* Pd3Pt3Rh [#148], neutral vacant Pd site (Vac_{Pd}), 28-atom supercell: GGA-PBEsol density of states N(E) averaged over approximately EF ± 0.4 eV 1.548 states/eV per atom
* Zn5Ag5Sr2 [#47]: r²SCAN density of states N(E) averaged over approximately EF ± 0.4 eV 0.415 states/eV per atom
* Zr5P2Se4 [C2/m]: r2SCAN+D3(BJ) density of states N(E) averaged over approximately EF ± 0.4 eV 0.327 states/eV per atom
* Sr3Ti2RuO9 [P-3m1]: SCAN+rVV10 density of states N(E) averaged over approximately EF ± 0.4 eV 0.151 states/eV per atom, spin polarisation near the Fermi level -98.63 %, maximum local spin moment 1.415 μB
* AgPt2Mg4 [#166]: r2SCAN+rVV10 density of states N(E) averaged over approximately EF ± 0.4 eV 0.326 states/eV per atom
* V3B2 [#127], Zn at the vanadium position (Zn_{V}) (12-fold site), 1 out of 18: GGA-PBEsol density of states N(E) averaged over approximately EF ± 0.4 eV 0.421 states/eV per atom
* GaCuGe [#216]: HSE (remark: doubtful) density of states N(E) averaged over approximately EF ± 0.4 eV 0.297 states/eV per atom
* Ba4N2F [#166], As at the N position (As_{N}), 1 out of 8: DFT-LDA density of states N(E) averaged over approximately EF ± 0.4 eV 0.281 states/eV per atom
* Ti2PtNiAl2 [P-6m2]: GGA-PBEsol density of states N(E) averaged over approximately EF ± 0.4 eV 0.775 states/eV per atom
* Al7Ag5Y [#5], neutral vacant Ag site (Vac_{Ag}) (next to 4 Ag and 6 Al), 26-atom supercell: HSE density of states N(E) averaged over approximately EF ± 0.4 eV 0.231 states/eV per atom
* Zr3Ta5C8 [C2/m]: HISS density of states N(E) averaged over approximately EF ± 0.4 eV 0.208 states/eV per atom
* Pd4W [#166], Ag at the Pd position (Ag_{Pd}) (next to 12 Pd), 1 out of 28: GGA-PBEsol density of states N(E) averaged over approximately EF ± 0.4 eV 1.050 states/eV per atom
* Mg6ZnGa [Amm2]: HSE density of states N(E) averaged over approximately EF ± 0.4 eV 0.302 states/eV per atom
* Al2Ti5C3 MAX phase, N at the C position (N_{C}) (site 2 of 2), N doping level: 11.1%: r²SCAN density of states N(E) averaged over approximately EF ± 0.4 eV 0.329 states/eV per atom
* Al3Au2Y3 [#189]: revTPSS density of states N(E) averaged over approximately EF ± 0.4 eV 0.615 states/eV per atom
* Y6PAs5 [#12], Zr at the Y position (Zr_{Y}) (site 1 of 2), 1 out of 18: OFR2 (remark: doubtful) density of states N(E) averaged over approximately EF ± 0.4 eV 0.138 states/eV per atom